DFT results

bare monoclinic HfO2(001), surface Hf atom (bonded to 6 O; 0.9 Å below the adsorbate-free surface's top heavy atom) beside reacted acetylacetone (enol) (split into C5H7O2 (on Hf) and H (on O)), coverage 0.95 per nm²; HSE06 ΔSCF on r2SCAN+rVV10 geometries (remark: its lab check passed, but had no case like this; the surface is metastable, as it has a lower form; other products may be lower; less sure for a transition metal in a compound); core-level Hf 4f7/2 binding-energy shift (relative to the substrate's own line) -0.08 eV
gaseous InMe(hfac), name: (hexafluoroacetylacetonato)(methyl)indium; r2SCAN-D4//ωB97X-D3(BJ) (remark: not checked against measurements); vertical ionization energy 7.84 eV; adiabatic ionization energy 6.77 eV; vertical electron affinity 1.60 eV; adiabatic electron affinity 2.19 eV; anion vertical detachment energy 2.74 eV
wurtzite GaN with Er on 50% of the cation sites, stress-free, one quasi-random Ga24Er24N48 cell, single domain; GGA-PBEsol (remark: the same calculation in r2SCAN+rVV10 missed its lab check); piezoelectric constant d33,f of a clamped film (along c) 15.38 pm/V
gas-phase reaction [BMe2(OiPr)]2 → 2 BMe2(OiPr); ωB97M(2)//PBE0-D3(BJ) (remark: not checked against measurements; the dimer is a loose pair); dissociation enthalpy at 298 K 16.3 kJ/mol
aqueous half-reaction [SnF(OH)3(H2O)2] + 2 H⁺ + 2 e⁻ ⇌ [SnF(OH)(H2O)2] + 2 H2O; r2SCAN-D4/SMD//B3LYP-D4 with 12 explicit outer waters (remark: the method's mean absolute error on like measurements is 0.30 V); standard reduction potential vs SHE 0.06 V
O vacancy in Mo(110)/m-HfO2(010)/Mo(110) with Δn_O = +5.6 nm⁻², in m-HfO2, 9.9 Å from the outermost atomic plane of the electrode at interface 2, coordinated by 3 Hf, 9.4×10¹³ cm⁻²; r²SCAN (remark: one site in one model; not checked against measurements); formation energy at the electrode's Fermi level (against O2 molecules) 6.86 eV; scavenging energy to move this site's O into the electrode (negative if favourable) (between the electrode's inner atoms) 6.01 eV; energy to move this site's O to the nearer interface (negative if favourable) 2.87 eV
a-Si3N4 surface at coverages of 4.3 nm⁻² for NH2 and 4.3 nm⁻² for NH, O atom (in CO2; bonded to C, and to Si of the surface) of reacted CO2 (turned into CH2NO2 (with NH2 from the slab, on Si)), adsorbed at an areal density of 0.86/nm²; PBEsol ΔSCF on r2SCAN+rVV10 geometries (remark: not checked against measurements; one small patch, and a learned potential made the glass; the surface is metastable, as it has a lower form; other products may be lower); core-level O 1s binding-energy shift (relative to O bonded to C in gaseous CO2) -4.40 eV
gaseous MoI5⁺, triplet, rearranged, cation of: molybdenum pentaiodide; r2SCAN-D4//ωB97X-D3(BJ) (remark: the singlet is spin-contaminated, so the true gap is probably about twice this; a ground state's spin is unsure); electronic energy of the singlet relative to the triplet 0.05 eV
Y interstitial in a-Al2O3, q = +3, EF = Eg/2 above the VBM, average of the lowest-energy sites of all cells; DD-PBE0 on r2SCAN geometries (remark: not checked against measurements; a learned potential made the glass; the glass settled further in some cells); solution energy (against a free Y atom) -9.22 eV
breaking of the Hf-O bond by HF(aq) in hafnium silicate modeled as the cluster HfF3-OSi(OH)3, extra explicit waters: 3, etchant: 1 M, path: new group binds to the metal first; PBE0-D3(BJ)/SMD//B3LYP-D4 (remark: this method missed its lab check; in ωB97M-V/SMD it lies below a neighboring minimum, so is no barrier from that side; includes the metal's uptake of water; the metal may hold too few waters; forms with a further bridge, which can be much lower, were left out); Gibbs energy of the second transition state relative to the separated reactants (H transfer, 25 °C) -33.0 kJ/mol; Gibbs energy of the third transition state relative to the separated reactants (H transfer, 25 °C) -70.8 kJ/mol
(0001) face of ruthenium with atomic oxygen adsorbed in one of every four hcp hollows (2×2 periodicity), reaction SiMe3(NMe2) → SiMe3* + NMe2* (SiMe3(NMe2) = (dimethylamino)trimethylsilane), A = 1.01 nm², P = 10 Pa; transition-state theory on r2SCAN+rVV10 (remark: this method missed its lab check on sticking probabilities; a higher saddle may lie on the way; with estimated vibrations); log10 of the net rate per site in s⁻¹, ignoring competing reactions (150 °C) 3.8; log10 of the net rate per site in s⁻¹, ignoring competing reactions (250 °C) 2.6; log10 of the net rate per site in s⁻¹, ignoring competing reactions (350 °C) 1.7; log10 of the net rate per site in s⁻¹, ignoring competing reactions (450 °C) 0.6
amorphous InGaZnO4 of low density (5.24 g/cm³), Ga atom (bonded to 5 O; 3.87 Å from the defect) at an O vacancy holding one H (charge -1; as H on metal; the missing O was bonded to 2 In and 2 Zn; nearest metals In at 1.7 Å, Zn at 1.8 Å, In at 2.1 Å, Zn at 2.3 Å and Ga at 3.4 Å); r²SCAN (remark: such values missed their lab check; a learned potential made the glass; it may ionize in a larger cell; metals trap two of the electrons, and in HSE06 such forms are almost never as stable as charge +1); quadrupole coupling C_Q of ⁷¹Ga -17.8 MHz; field-gradient asymmetry η 0.83
6R-CaSi2 (R-3m); TASK (remark: not checked against measurements); Fermi surface area summed over both spins 5.89 Å⁻²; mean Fermi velocity 6.62 ×10⁵ m/s; density of states at the Fermi level 0.129 states/(eV atom)
a-Ga-Zn-O (cation ratio Ga:Zn = 1:1), O atom (neighbours Ga at 1.83 Å (which has 4 O), Zn at 2.07 Å (4 O), Zn at 2.07 Å (4 O), Zn at 2.08 Å (3 O); 3.25 Å from the defect) at an O vacancy (charge +1; the missing O was bonded to 2 Ga and 1 Zn; nearest metals Ga at 1.5 Å, Ga at 2.0 Å, Zn at 2.1 Å, Ga at 3.3 Å and Ga at 3.4 Å); r²SCAN (remark: not checked against measurements; a learned potential made the glass; this form is never the stable one in HSE06); isotropic ¹⁷O hyperfine coupling -34.4 MHz; principal ¹⁷O hyperfine value (smallest in size) -24.0 MHz; principal ¹⁷O hyperfine value (middle in size) -24.1 MHz; principal ¹⁷O hyperfine value (largest in size) -55.2 MHz
1T'-TaTe2 (#12), r2SCAN-optimized geometry with lattice parameters b < c < a; r2SCAN + Boltzmann transport with a constant mean free path (remark: not checked against measurements; without dispersion, so weakly bound layers or chains may lie too far apart); transverse orbital magnetoresistance Δρ/ρ (averaged over three axes, with field times mean free path at 100 T nm) 3.4 %; transverse orbital magnetoresistance Δρ/ρ (averaged over three axes, with field times mean free path at 1000 T nm) 68 %; longitudinal orbital magnetoresistance Δρ/ρ (averaged over three axes, with field times mean free path at 100 T nm) 2.3 %; longitudinal orbital magnetoresistance Δρ/ρ (averaged over three axes, with field times mean free path at 1000 T nm) 34 %
gas-phase reaction Ta(CH3O)5 → Ta(CH3O)4 + CH3O; a collision-limit estimate on CCSD(T)//PBE0-D3(BJ) with Lindemann falloff (remark: not checked against measurements); log10 of an upper bound on the rate constant in s⁻¹ (300 °C, in 100 Pa of N2) -20.5
SiO2, Si primary knock-on atom (PKA), alpha-quartz phase, 4 bonds to oxygen, simulation cell of 180 atoms at 0 K, initial velocity roughly 3° from straight at a bond partner, 3° from head-on to a bonded neighbour and 109° from c, O atom 1.6 Å forward along the launch line and 0.1 Å off it, one run with recoil energy 29.7 eV; PBEsol on r2SCAN geometries (remark: not checked against measurements); potential energy over the perfect crystal's (at the trajectory's highest frame) 19.51 eV
amorphous carbon-doped silicon oxide (SiCOH) with a methyl/Si molar ratio of two thirds (represented by Si27C18O45H54), reaction Si-CH3 + HBr → Si-Br + CH4 of one molecule with one Si-CH3 bond, a single 1.83 Å bond, picked for its low TS energy, between the attacked Si (bound to 3 O, 1 C) and the leaving C (bound to 3 H, 1 Si, angles to the bond 110°, 110°, 113°); transition-state theory on r2SCAN+rVV10 (remark: not checked against measurements; the glass is a bond-switching model; no tunnelling or back reaction); log10 of the prefactor in s⁻¹ (including the zero-point term, 900 °C) 12.4
a-HfO2 on monolayer MoS2, Hf atom (bonded to 7 O at 2.03 to 2.30 Å; 2.3 Å into the amorphous HfO2 from the interface) in a stack; r2SCAN ΔSCF on HSE06+D3(BJ) geometries (remark: atoms' shifts narrowly missed their lab check; one small model of the interface; the frozen core made Hf's shifts 21% too large in test molecules); core-level Hf 4f binding-energy shift (relative to the mean line inside the amorphous HfO2) 0.07 eV
dissociative electron capture by gaseous WO2Cl to give WO2⁻ and atomic chlorine; B2GP-PLYP-D3(BJ)//ωB97X-D3(BJ) (remark: not checked against measurements; spin-contaminated); thermochemical threshold energy at 0 K 2.93 eV
carbon-doped GaAs (F-43m) with a dopant concentration of 6.9×10²⁰ atoms/cm³ (3.12% of the arsenic replaced), periodic neutral impurities, r2SCAN lattice of the undoped host, spin-orbit coupling neglected; HSE06 on r2SCAN geometries (remark: this method missed its lab check); rise of the absorption edge (undoped host with as many holes in rigid bands) 0.437 eV; optical effective mass (undoped host with as many holes in rigid bands) 0.403 m_e; unscreened plasma energy (undoped host with as many holes in rigid bands) 1.53 eV
bare InP(110), etch step *InF + F2(g) → *InF-F + F (on 1 P) (F2 splitting its F-F bond; once the site has reacted with 1 F2), 1.47 nm² cell; HSE06-D3(BJ)//r2SCAN+rVV10 (remark: not checked against measurements; a barrierless path may exist; a higher saddle may lie on the way; a lower path may exist; the saddle covers only a later part of the step; the saddle covers only part of the step); reverse barrier 0.05 eV
reaction AlH2(N(CH3)2)* → AlH(N(CH3)2)* + H* on Al-terminated θ-CuAl2(001); harmonic transition-state theory on RPBE//rev-vdW-DF2; log10 of the forward rate constant in s⁻¹ (200 °C) 5.1; log10 of the forward rate constant in s⁻¹ (300 °C) 6.5; log10 of the forward rate constant in s⁻¹ (400 °C) 7.4; log10 of the backward rate constant in s⁻¹ (300 °C, per site at unit coverages) 7.4; log10 of the reaction probability per collision from the gas (300 °C) -0.2
Ti3SiC2 (#194), Cu diffusion via vacancies, on the Si sublattice, in a pair with one Si vacancy; RPBE on r2SCAN geometries (remark: not checked against measurements); solute-vacancy binding energy (positive if they attract) -0.01 eV